Calculated properties

r2SCAN+rVV10 run on orthorhombic lead tantalum oxide Pb2Ta2O7 (Cmmm) finished: net moment = 0.00 μB/atom
r2SCAN meta-GGA run on B1 AmN finished: net moment = 3.00 μB/atom
r2SCAN meta-GGA run on monoclinic aluminum tin fluoride Al2SnF8 (P2/c) finished: shear modulus = 37 GPa, Young's modulus = 86 GPa
r2SCAN+U run on orthorhombic potassium iron titanium oxide K2FeTiO4 (Pca21) finished: energy of formation = -2.33 eV/atom
r2SCAN+rVV10 run on monoclinic NiP2S6Zn (P21), (120) face finished: surface energy = 0.42 J/m2
r2SCAN+U run on triclinic manganese tungsten oxide MnW7O24 (P-1) (remark: the magnetic order is undecided) finished: net moment = 0.03 μB/atom
r2SCAN meta-GGA run on cubic magnesium cobalt germanide MgCo2Ge (Fm-3m) finished: energy of formation = -0.04 eV/atom
r2SCAN meta-GGA run on double perovskite Ba2InNbO6 finished: volume = 14.3 Å³/atom